Simulation summary

Compound	Space group	System	Theory	Computed minimum vertical band gap [eV]
orthorhombic Ca3AlN3	Cmcm	at the lattice parameters of Ca3MnN3	PBEsol	0.498
Ag2CdSiSe3Te	Cm	at 0.5 GPa	r²SCAN0	2.106
2H-copper(I) aluminate	P6_3/mmc	+2.4% uniaxial deformation along [11-20], cell otherwise fixed	DD-r²SCANH	4.324
monoclinic Mg2Cd5STe6	Cm	+2% strain applied along the [010] axis	GLLB-SC	1.903